DFT results

According to r²SCAN + SOC, Na2HfGeSe4 [P2/m] has a valence spin splitting of 0.00 meV, a valence spin splitting coefficient α of 0.00 eV Å, a conduction spin splitting of 0.00 meV and a conduction spin splitting coefficient α of 0.00 eV Å.